formation of the Br⁺ fragment ion from gaseous SnOBr2⁺ by neutral loss of SnOBr / ωB97M-V//ωB97X-D3(BJ) (remark: not checked against measurements) / D(0 K): 4.44 eV
OH⁺ formation by elimination of neutral TeO(OH) from gas-phase TeO(OH)2⁺ / ωB97M-V//ωB97X-D3(BJ) (remark: not checked against measurements) / D(0 K): 6.16 eV
gas-phase dissociation Ga(OAc)3⁻ (rearranged) → Ga(OAc)2 + OAc⁻ / ωB97M-V//ωB97X-D3(BJ) (remark: not checked against measurements) / D(0 K): 1.89 eV
gas-phase dissociation Nb(NtBu)H3⁻ → Nb(NtBu)H2⁻ + H / ωB97M-V//ωB97X-D3(BJ) (remark: not checked against measurements) / D(0 K): 3.00 eV
the gas-phase dissociation Ga(Me-amd)⁻ (rearranged) → Ga⁻ + Me-amd, Me-amd: N,N'-dimethylacetamidinato / ωB97M-V//ωB97X-D3(BJ) (remark: not checked against measurements; an atom's spin-orbit lowering may be too small; the ion is at best metastable; a dipole-bound anion wouldn't show in this basis) / D(0 K): 3.16 eV
formation of the OH⁻ fragment ion from gas-phase TeO(OH)2⁻ by neutral loss of TeO(OH) / ωB97M-V//ωB97X-D3(BJ) (remark: not checked against measurements) / D(0 K): 2.62 eV
formation of Ta(SiH3)F3⁺ by gas-phase elimination of atomic F from the rearranged molecular ion Ta(SiH3)F4⁺ / ωB97M-V//ωB97X-D3(BJ) (remark: not checked against measurements) / D(0 K): 4.88 eV
F loss from GeHF2⁺ to give GeHF⁺ in the gas phase / ωB97M-V//ωB97X-D3(BJ) (remark: not checked against measurements) / D(0 K): 4.54 eV
the gas-phase dissociation Mg(SH)⁺ → Mg + SH⁺ / ωB97M-V//ωB97X-D3(BJ) (remark: not checked against measurements) / D(0 K): 5.03 eV
gas-phase dissociation WOCl4(AsH3)⁺ (in loosely held pieces) → WOCl4 + AsH3⁺ / ωB97M-V//ωB97X-D3(BJ) (remark: not checked against measurements; DFT may falsely share the charge between the ion's pieces) / D(0 K): 0.80 eV
gas-phase dissociation HfCp2Br2⁻ → HfCpBr2 + Cp⁻ / ωB97M-V//ωB97X-D3(BJ) (remark: not checked against measurements) / D(0 K): 3.07 eV
gas-phase dissociation SiF4(NH3)⁺ (in loosely held pieces) → SiF4 + NH3⁺ / ωB97M-V//ωB97X-D3(BJ) (remark: not checked against measurements) / D(0 K): 0.34 eV
the gas-phase dissociation Lu(OH)2⁻ → Lu(OH) + OH⁻ / ωB97M-V//ωB97X-D3(BJ) (remark: not checked against measurements) / D(0 K): 3.60 eV
the gas-phase dissociation IrCl(PF3)2⁺ → IrCl(PF3)⁺ + PF3 / ωB97M-V//ωB97X-D3(BJ) (remark: not checked against measurements) / D(0 K): 2.29 eV
IrCl3⁻ + NH2 dissociation channel of gas-phase IrCl3(NH2)⁻ / ωB97M-V//ωB97X-D3(BJ) (remark: not checked against measurements; a ground state's spin is unsure) / D(0 K): 2.94 eV
gas-phase dissociation Ta(NtBu)F2⁺ → Ta(NtBu)F + F⁺ / ωB97M-V//ωB97X-D3(BJ) (remark: not checked against measurements; spin-contaminated) / D(0 K): 16.11 eV